{"compound": "C", "space_group": "Fd-3m", "system": "In on C's site", "method": "r2SCAN", "remark": "this charge state isn't settled", "nearest-neighbour In–C distance, charge state +2 [Å]": 1.90, "off-centre displacement of the In atom at charge +2 [Å]": 0.02}